crystal	symmetry	theory	result
La6PtAu2N	P21/c	r2SCAN	NN La–N separation 2.57 Å; NN La–Pt separation 2.91 Å; NN La–Au separation 3.12 Å
K3IrO4	I4/mmm	r2SCAN	NN Ir–O separation 1.85 Å; NN K–O separation 2.60 Å
SrAg₂ZrCl₈	P1̄, #2	r2SCAN+rVV10	NN Zr–Cl separation 2.45 Å; NN Ag–Cl separation 2.51 Å; NN Sr–Cl separation 2.83 Å
Ba₂Au₆ZnSi	Fm3̄m, #225	r2SCAN	NN Au–Si separation 2.44 Å; NN Au–Zn separation 2.52 Å; NN Ba–Au separation 3.51 Å
Cs₃BaNi₂F₉	P3̄m1, #164	r2SCAN+U	NN Ni–F separation 2.00 Å; NN Ba–F separation 2.54 Å; NN Cs–F separation 3.04 Å
Ac2PaSnN5	Cmc21	r2SCAN	NN Sn–N separation 2.07 Å; NN Pa–N separation 2.29 Å; NN Ac–N separation 2.63 Å
La3Zn2In3	Immm	r2SCAN	NN Zn–In separation 2.87 Å; NN La–Zn separation 3.00 Å; NN La–In separation 3.47 Å
SrCa(OH)₂Br₂	P3m1, #156	r2SCAN	NN O–H separation 0.97 Å; NN Ca–O separation 2.41 Å; NN Sr–O separation 2.45 Å; NN H–Br separation 2.84 Å
Hg₃Se₂Br₂	C2/m, #12	r2SCAN+rVV10	NN Hg–Se separation 2.51 Å; NN Hg–Br separation 2.87 Å
Mo3Se2S2	P1	r2SCAN	NN Mo–S separation 2.40 Å; NN Mo–Se separation 2.52 Å
Ba₃Ag₃Ga₈	Immm, #71	r2SCAN	shortest Ga–Ga bond length 2.69 Å; NN Ag–Ga separation 2.72 Å; NN Ba–Ga separation 3.32 Å
Tb₂ReB₆	Pbam, #55	r2SCAN	shortest B–B bond length 1.73 Å; NN Re–B separation 2.36 Å; NN Tb–B separation 2.61 Å
KV5Te8	C2/m	r2SCAN+rVV10	NN V–Te separation 2.67 Å; NN K–Te separation 3.71 Å
KAcHfO₄	I4mm, #107	r2SCAN	NN Hf–O separation 2.01 Å; NN Ac–O separation 2.46 Å; NN K–O separation 2.54 Å
Ba₅BiSbO₂	P4/mmm, #123	r2SCAN+rVV10	NN Ba–O separation 2.54 Å; NN Ba–Bi separation 3.55 Å; NN Ba–Sb separation 3.78 Å
TiCr₂Ni₉	P4/mmm, #123	r2SCAN	NN Cr–Ni separation 2.48 Å; shortest Ni–Ni bond length 2.50 Å; NN Ti–Ni separation 2.51 Å
PbZn₂Br₆	C2/c, #15	r2SCAN+rVV10	NN Zn–Br separation 2.40 Å; NN Pb–Br separation 2.88 Å
NiPd₃Ge₄	Pm, #6	r2SCAN	NN Ni–Ge separation 2.41 Å; NN Pd–Ge separation 2.43 Å
Hf₃TaSb	C2/m, #12	r2SCAN	shortest Ta–Ta bond length 2.91 Å; NN Hf–Ta separation 2.94 Å; NN Hf–Sb separation 3.01 Å
Cd₃TeSe₂	Fdd2, #43	r2SCAN+rVV10	NN Cd–Se separation 2.64 Å; NN Cd–Te separation 2.80 Å
TmWO4Cl	P-1	r2SCAN	NN W–O separation 1.76 Å; NN Tm–O separation 2.22 Å; NN Tm–Cl separation 2.69 Å
Sc₂Co	I4/mcm, #140	r2SCAN	NN Sc–Co separation 2.71 Å
LaGeSi	Imma, #74	r2SCAN	NN Ge–Si separation 2.41 Å; shortest Si–Si bond length 2.41 Å; NN La–Si separation 3.19 Å
Mn₂Co₄GaSi	R3̄m, #166	r2SCAN	NN Co–Si separation 2.38 Å; NN Mn–Co separation 2.40 Å; NN Co–Ga separation 2.46 Å